With LAK on r2SCAN geometries, we obtain for an O atom (bonded to 2 In and 1 Zn at 1.95 to 2.11 Å) in a-InGaZnO₄ (cooling rate 270 K/ps) (sample 5, generated by quenching, no defect introduced) (remark: such values missed their lab check; a learned potential made the glass) a quadrupole coupling C_Q of ¹⁷O of 4.62 MHz.